Simulation summary

1. missing oxygen atom in amorphous Ga-Sn-Zn oxide with Ga, Sn and Zn in the atomic ratio 1:2:4, 12 sampled sites that can trap electrons, Fermi level at the conduction band minimum: HISS (remark: a learned potential made the glass; not checked against measurements) proportion of sites with a stable charge of 0 75 %, proportion of sites with a stable charge of +2 25 %
2. In-Zn-O in the amorphous phase (In:Zn at. ratio 1:5), O atom (neighbours Zn at 1.91 Å (which has 4 O), Zn at 1.96 Å (3 O), Zn at 2.03 Å (4 O), In at 2.16 Å (5 O); 2.51 Å from the defect) at an O vacancy (charge 0; the missing O was bonded to 1 In and 3 Zn; nearest metals Zn at 1.7 Å, Zn at 1.7 Å, Zn at 1.7 Å, In at 2.5 Å and In at 3.4 Å): HSE06 ΔSCF on r²SCAN geometries (remark: not checked against measurements; a learned potential made the glass) O 1s core-level binding energy shift relative to the O average in the defect-free film -0.07 eV
3. In-Ga-O in the amorphous phase (In:Ga at. ratio 2:1), O atom (bonded to 2 In and 1 Ga; 3.69 Å from the defect) at interstitial H (charge -1; as a hydroxyl; nearest metals Ga at 2.5 Å, In at 2.7 Å, In at 2.8 Å, In at 3.0 Å and In at 3.1 Å): DFT (r2SCAN) (remark: such values missed their lab check; a learned potential made the glass; it may ionize in a larger cell; metals trap two of the electrons, and in HSE06 such forms are almost never as stable as charge +1; includes a lasting rearrangement of the glass) C_Q(¹⁷O) 4.21 MHz, η$_{Q}$ 0.41
4. the reaction HN(CH3)2* → N(CH3)2* + H* on Co/Si-terminated CoSi2(110): rev-vdW-DF2 stretched N-H bond length in the TS geometry (bond breaking) 1.54 Å, ν$_{imag}$ of the transition state (magnitude, slab frozen) 1036 1/cm, total net Bader charge of the adsorbed species in the TS geometry -0.74 e, change in forward activation energy on including zero-point energy -0.24 eV
5. bare α-Al2O3(0001), reaction SiH2(NEt2)2 → SiH2(NEt2)* + NEt2* (dissociative adsorption), 1.37 nm² cell: r²SCAN+rVV10 (remark: not checked against measurements) reactant adsorption energy (negative if bound) -3.38 eV, E(product) − E(separated reactants) -1.87 eV, reaction energy from infinitely separated reactants to the product, best site found -2.09 eV
6. tin dioxide (P4$_{2}$/mnm, no. 136), rutile-type structure, in tension along [100], other stresses relaxed: DFT (r2SCAN) (remark: past the first instability in r2SCAN) ε$_{trans}$ along [010] at ε$_{axial}$ = +25% -11.0 %, ε$_{trans}$ along [010] at ε$_{axial}$ = +27.5% -11.6 %, ε$_{trans}$ along [010] at ε$_{axial}$ = +30% -12.1 %, ε$_{trans}$ along [010] at ε$_{axial}$ = +32.5% -12.5 %, ε$_{trans}$ along [010] at ε$_{axial}$ = +35% -12.8 %
7. diniobium nitride (P$\bar{3}$1m, no. 162), interstitial C diffusion, at rest C takes a site of N and pushes that atom out, at the highest saddle for diffusion in three dimensions, C next to 4 Nb, host N displaced off the lattice sites: DFT (r2SCAN) minimum C-Nb distance 1.95 Å, C–vacancy distance (vacancy on the nearest ideal N site) 1.53 Å, site-to-site distance d for the C jump 2.24 Å
8. InP (F-43m), ordered alloy with Al on 1 of 8 In sites, neutral In7AlP8 cell of symmetry F-43m, in shear on (111) along [11-2], other stresses relaxed: DFT (r2SCAN) energy increase ΔE relative to the unsheared crystal at 1.4% shear strain 0.4 meV atom⁻¹, energy increase ΔE relative to the unsheared crystal at 3.5% shear strain 2.6 meV atom⁻¹, energy increase ΔE relative to the unsheared crystal at 7% shear strain 10.1 meV atom⁻¹, energy increase ΔE relative to the unsheared crystal at 10.5% shear strain 21.8 meV atom⁻¹, energy increase ΔE relative to the unsheared crystal at 14% shear strain 37.3 meV atom⁻¹, energy increase ΔE relative to the unsheared crystal at 17.5% shear strain 55.9 meV atom⁻¹
9. monoclinic HfO2 (P21/c), Sc on Hf's site next to Si on Hf's site, charge -2, spin 1/2, about C1 symmetry, nucleus: Sc with 7 O at 2.05 to 2.31 Å, part of the defect, 2.88 Å from the atom with the most spin: DD-PBE0 on HSE06 geometries (remark: transition-metal guests' couplings missed their lab check) ⁴⁵Sc isotropic hfc constant 6.43 MHz, axial ⁴⁵Sc HFC parameter b (A$_{∥}$ = A$_{iso}$ + 2b) 0.74 MHz
10. amorphous SiO2 with 1.4 free OH per nm², etch step (*O)3Si(OH) + HF(g) + NH3(g) → (*O)3SiF + H2O(g) + NH3(g) (HF replacing OH, with NH3 as the proton's relay), at the Si that starts bonded to O at 1.62, O at 1.63, O at 1.65 and O at 1.66 Å, whose 1.62 Å bond breaks, 1.45 nm² cell: HSE06-D3(BJ)//r²SCAN+rVV10 with a CCSD(T) cluster correction (remark: not checked against measurements; one patch of a glass that a learned potential made; one site of one small amorphous model; the surface is metastable, as it has a lower form) total adsorption energy of the two co-adsorbed reactants (negative for exothermic adsorption) -1.28 eV, ΔE$_{rxn}$ with reactants and products at infinite separation -0.39 eV, energy of the adsorbed products relative to the separated reactants -0.82 eV, total desorption energy of the two gaseous products 0.43 eV
11. protonolysis reaction TaI$_{5}$(g) + PH$_{3}$(g) → Ta(PH$_{2}$)I$_{4}$(g) + HI(g): transition-state theory with Eckart tunneling on PBE0-D3(BJ)//ωB97X-D3(BJ) (remark: the same calculation in ωB97M-V missed its lab check on rates) decadic logarithm of the reaction rate constant in cm³ per molecule per second at 100 °C in the high-pressure limit -21.6, decadic logarithm of the reaction rate constant in cm³ per molecule per second at 200 °C in the high-pressure limit -19.9, decadic logarithm of the reaction rate constant in cm³ per molecule per second at 300 °C in the high-pressure limit -18.7, decadic logarithm of the reaction rate constant in cm³ per molecule per second at 400 °C in the high-pressure limit -17.8
12. C_i near the SiO$_{2}$/4H-SiC(1$\bar{1}$00) interface, 2.4 Å into the 4H-SiC from interface 1, bonded to 1 C + 2 Si at charge +2, bonded to 1 C + 3 Si at charge -2: hybrid DFT (HSE06) (remark: one site in one model; its depth differs with its charge; this method missed its lab check) (+2/+1) charge transition level above the VBM of 4H-SiC 0.81 eV, E$_{C}$ − ε(+2/+1) of 4H-SiC 2.32 eV, E$_{t}$ − E$_{v}$ (+2/+1), a-SiO$_{2}$ 2.97 eV, E$_{CBM}$(a-SiO$_{2}$) − ε(+2/+1) 4.50 eV, (-1/-2) charge transition level above the VBM of 4H-SiC 2.89 eV, E$_{C}$ − ε(-1/-2) of 4H-SiC 0.25 eV
13. gas-phase ligand exchange Ru(CH2CHCH2)2(cod) + SiH3N(CH3)2 → Ru(CH2CHCH2)(N(CH3)2)(cod) + SiH3CH2CHCH2, cod: 1,5-cyclooctadiene: ωB97X-D3(BJ) reaction entropy ΔS$_{r}$ (298 K, 1 bar) 23.9 J/(mol K), zero-point vibrational energy contribution to the heat of reaction -10.0 kJ/mol
14. tungsten diselenide, PKA on the Se sublattice, 2H polytype, bonded to 3 W, 150-atom cell at 0 K, at r2SCAN+rVV10's lattice, kicked along [-0.11 -0.89 1 -0.55], 104° from pointing at a bonded neighbour, on a line that passes 1.2 Å from the Se atom 4.9 Å ahead, one trajectory after a recoil of 11.9 eV: r²SCAN molecular dynamics (remark: may be off, as a trajectory didn't conserve energy well) excess potential energy over the defect-free crystal at t = 60.92 fs 8.54 eV, excess potential energy over the defect-free crystal at t = 95.43 fs 9.84 eV, excess potential energy over the defect-free crystal at t = 139.47 fs 9.50 eV, excess potential energy over the defect-free crystal at t = 206.97 fs 9.18 eV, excess potential energy over the defect-free crystal at t = 311.97 fs 9.21 eV, excess potential energy over the defect-free crystal at t = 461.97 fs 8.95 eV
15. breaking of the Si-Ge bond in a cluster model of SiGe, Si(GeH$_{3}$)(OH)$_{2}$-GeH$_{3}$, on reaction with OH⁻ in the aqueous phase, no further explicit waters, etchant at 1 mol/L, associative path: PBE0-D3(BJ)/SMD//B3LYP-D4 (remark: this method missed its lab check; with so few waters the separated reactants lie too high, so the etchant seems too reactive) G$_{rel}$ of the reactant complex (RC) at 25 °C, with the infinitely separated reactants set to zero -60.1 kJ/mol, G$_{rel}$ of the Si–O bond-forming, H-transfer transition state TS1 (25 °C, zero at separated reactants) 0.4 kJ/mol, ΔG of the first intermediate (adduct) vs. separated reactants at 25 °C -53.9 kJ/mol, Gibbs free energy change at 25 °C from the separated reactants to the second intermediate, with the bond broken and a new group bonded to the central atom -89.7 kJ/mol, Gibbs energy ΔG of transition state 3 (hydrogen transfer step) with respect to infinitely separated reactants at 25 °C -76.4 kJ/mol, ΔG(separated reactants → product complex) at 25 °C -123.9 kJ/mol
16. wurtzite AlN co-doped with Sr (4.17% of cation sites) and Zr (4.17% of cation sites), stress-free, one quasi-random Al44Sr2Zr2N48 cell, lowest unconstrained path found for polarization reversal in 48 formula units: r²SCAN+rVV10 volume per cation at the transition state 22.15 Å³, ratio of lattice constants c/a at the transition state 1.601, calculated E$_{g}$ (at the transition state) 3.11 eV
17. regular hafnium–oxygen bond near the interface of HfO$_{2}$ on silicon(001), 1.7 Å into the amorphous HfO2 from interface 1, the upper (001) face of Si against HfO2, total charge 0, reaction: among the atoms of Hf-O + H2O, a step that breaks Si-O, Hf-O and O-H and forms Si-O, Si-O and O-H: hybrid DFT (HSE06) (remark: one path at one site in one model; a more direct path may be much lower; more than one step, with one saddle converged; not checked against measurements) E$_{TS}$ − E$_{IS}$ 1.51 eV
18. gaseous RuCp2, name: bis(cyclopentadienyl)ruthenium: G0W0@ωB97X-D3(BJ)//ωB97X-D3(BJ) (remark: not checked against measurements) ionisation energy of occupied level 1, counted from the highest, degenerate levels grouped 7.4 eV, ionisation energy of occupied level 2, counted from the highest, degenerate levels grouped 8.6 eV, ionisation energy of occupied level 3, counted from the highest, degenerate levels grouped 10.1 eV, ionisation energy of occupied level 4, counted from the highest, degenerate levels grouped 12.1 eV, ionisation energy of occupied level 5, counted from the highest, degenerate levels grouped 13.0 eV, ionisation energy of occupied level 6, counted from the highest, degenerate levels grouped 13.4 eV
19. Sr$_{4}$Zr$_{3}$O$_{10}$ in the Ruddlesden-Popper structure, (001) film at +2% biaxial strain, space group P21/c: r²SCAN+rVV10 (remark: not checked against measurements; the Ruddlesden-Popper cell can't hold tilts that may lower it) energy cost of straining the stress-free cell 149.0 meV per formula unit, avg. in-plane stress (tensile +, compressive −) 4.9 GPa
20. wurtzite aluminum nitride, Hf atom occupying an Al lattice site paired with an interstitial H atom, charge +1, spin 1/2, about Cs symmetry, nucleus: Al with 4 N at 1.88 to 1.90 Å, 4.06 Å from the atom with the most spin: hybrid DFT (HSE06) (remark: this charge is never the stable one; the isotropic part lacks core polarization) smallest-magnitude principal component of A(²⁷Al) 17.7 MHz, ²⁷Al principal hyperfine constant A$_{ii}$ (middle in magnitude) 17.8 MHz, largest-magnitude principal value of the ²⁷Al hyperfine tensor 24.5 MHz
21. bare monoclinic ZrO2(-111), O atom (bonded to H and O; donating an H bond to O) of intact adsorbed H2O2, coverage 0.75 per nm²: r²SCAN on r²SCAN+rVV10 geometries (remark: at best metastable, as a reacted form is lower) ground-state q$_{Bader}$(O) -0.63 e
22. wurtzite gallium nitride (P6$_{3}$mc, no. 186), Fe atom occupying a Ga lattice site paired with a Mg atom occupying a Ga lattice site, charge 0, spin 2, about Cs symmetry, nucleus: N with 1 Fe at 1.93 Å and 3 Ga at 1.96 to 1.98 Å, 1.93 Å from the atom with the most spin: hybrid DFT (HSE06) a$_{iso}$(¹⁴N) 6.24 MHz, ¹⁴N anisotropic hyperfine constant b (A∥ = a + 2b) 1.41 MHz, net spin within the atom's Voronoi cell 0.143 electrons, N$_{s}$↑ − N$_{s}$↓ in the atom's PAW sphere 0.009 electrons, N$_{p}$↑ − N$_{p}$↓ in the atom's PAW sphere 0.085 electrons
23. Ag(111) (clean surface), ordered monolayer of the amine C4H11N (R-NH2 → RNH2*, R = butyl), 5.56 molecules per nm², 2 per cell: rev-vdW-DF2 (remark: this kind of calculation missed its lab check; such tilts were far too large; not every molecule is bonded to the surface) tail tilt ⟨θ⟩ from the surface normal 15 deg
24. near-interfacial O vacancy in the am-Al$_{2}$O$_{3}$/ZnO(11$\bar{2}$0) heterostructure, 1.3 Å into the amorphous Al2O3 from interface 2, at a site bonded to 2 Al + 1 Zn: hybrid DFT (HSE06) (remark: one site in one model) total spin magnetisation in charge state 0 0.00 μ_B, d(Al–Al), shortest across the vacancy in the 0 charge state 2.71 Å